zinc-blende GaAs (space group F-43m), N on As's site next to a vacancy of As, net spin 0 μB at charge +1 and 1 μB at charge 0 by HISS (remark: one charge is never the lowest (negative U); this method missed its lab check) -> transition level above valence band (+1/0) 1.02 eV, transition level below conduction band (+1/0) 0.70 eV
amorphous oxide of In and Zn in the atomic ratio 2:1, O atom (bonded to 2 In and 2 Zn; 3.26 Å from the defect) at interstitial H (charge +1; as a hydroxyl; nearest metals Zn at 2.3 Å, Zn at 2.4 Å, In at 2.7 Å, Zn at 2.9 Å and In at 2.9 Å) by LAK on r2SCAN geometries (remark: such values missed their lab check; a learned potential made the glass) -> quadrupole coupling C_Q of ¹⁷O -1.51 MHz
clean Pt(111), surface Pt atom (bonded to 9 Pt, and to C and W of the adsorbate; 0.1 Å above the adsorbate-free surface's top heavy atom) beside the adsorbed product of the step W(CO)6 → W(CO)5* + CO*, coverage = 0.94/nm2 by RPBE ΔSCF on r2SCAN+rVV10 geometries (remark: its lab check passed, but had no case like this; the program warned about the relaxation's electronic state; the product may have lower forms) -> core-level Pt 4f7/2 binding energy (from the Fermi level, calibrated to one measured line) 71.50 eV, core-level Pt 4f7/2 binding-energy shift (relative to the substrate's own line) 0.44 eV
HBr/Y₂O₃(111) (bixbyite phase, coverage 4.6 nm⁻², clean starting surface), surface unit cell of 1.94 nm² by r2SCAN+rVV10 (remark: a rebuilt layer, which a real surface needn't reach) -> mean Bader charge (added Br bonded to 3 Y) -0.75 e, mean Br-Y bond length (added Br bonded to 3 Y) 3.015 Å
aqueous conversion of [Sr(C6H4O2)(OH)(H2O)6]⁻ (distorted capped square antiprismatic, singlet, ligand bound by 2 phenolic O) to [Sr(C6H4O2)(OH)(H2O)4]⁻ (capped trigonal prismatic, singlet, ligand bound by 2 phenolic O), balanced by liquid water; ligand, in any protonation state: catecholate by ωB97M-V/SMD//B3LYP-D4 with no outer waters (remark: not checked against measurements) -> standard Gibbs energy change at 25 °C 7.9 kJ/mol
fluorinated bixbyite In2O3(111), with 10.1 F per nm², etch step *InF3 + *O + HF(g) + HF(g) → *InF3-F + *O-H + HF(g) (HF splitting its H-F bond over InF3 and O, with a second HF as the proton's relay), at a site with one In that starts bonded to O at 2.09, O at 2.17, O at 2.29, F at 2.11, F at 2.16 and F at 2.24 Å, 1.78 nm² cell by r2SCAN+rVV10 (remark: not checked against measurements; a higher saddle may lie on the way; a lower path may exist; a surface atom is also pulled from its site; the saddle covers only a later part of the step; the surface has many forms, and lower ones may exist) -> activation barrier (from the adsorbed state) 1.22 eV, transition-state energy (relative to the separated reactants) -0.39 eV, overall barrier (largest rise from any state to a later one, desorption included) 1.29 eV
Q³ α-cristobalite SiO₂(101) surface (4.9 SiOH nm⁻²), band of the O-H stretch of weakly hydrogen-bonded OH bonded to Si (the higher in wavenumber of 2 such; 2 modes per cell) at the reacting site before the step O-H* + SiMe3(NMe2) → O-SiMe3* + HNMe2, 1.6 nm² supercell by rev-vdW-DF2 -> mean length of the stretching bonds 0.976 Å
diamond cubic Si (space group Fd-3m), Au on Si's site next to interstitial Fe, charge -1, spin 2, about Cs symmetry, nucleus: Fe with 9 Si at 2.41 to 2.88 Å and 1 Au at 2.53 Å, part of the defect and with the most spin by DD-PBE0 on HSE06 geometries (remark: transition-metal guests' couplings missed their lab check; the ground state is unsure; the orbital term is left out, and may be large) -> isotropic ⁵⁷Fe hyperfine coupling a -2.13 MHz, axial ⁵⁷Fe hyperfine coupling b (A∥ = a + 2b) 1.17 MHz
otherwise clean Si(001)-2×1 with rebonded SB steps, reaction CH3* + H* → CH4(g) (recombinative desorption) at two neighbouring rebonded atoms at a step's foot (Ge-CH3 and Ge-H), 4.73 nm² cell by r2SCAN+rVV10 (remark: a structure isn't fully relaxed; other bonds change too; the steps were kept buckled, though a level form with spins is lower in some methods) -> zero-point correction to the reaction energy (to the separated products) 0.00 eV
4H-SiC (space group P63mc), B on Si's site next to S on C's site, 4H polytype, charge +1, Cs symmetry, atom: the defect's B, with 3 C and 1 S as neighbours by RPBE at r2SCAN's lattice -> single-atom (Einstein) wavenumber (stiffest axis, with all other atoms held) 703 cm-1
InGaZnO4 (space group P2/m), Li on Zn's site next to interstitial F, Ga and Zn ordered in rows, charge -1, spin 1/2, about C1 symmetry, nucleus: Zn with 5 O at 1.97 to 2.12 Å, 2.12 Å from the atom with the most spin by r2SCAN on HSE06 geometries -> quadrupole coupling eQVzz/h of ⁶⁷Zn 11.3 MHz, net spin on the atom (in its Voronoi cell) 0.006 electrons
adjacent Co-on-W and O-on-Se substitution pair in suspended monolayer 2H-WSe₂ by rev-vdW-DF2 (remark: not checked against measurements) -> formation energy when neutral (from hcp Co, O2 gas, bcc W and solid Se) 0.84 eV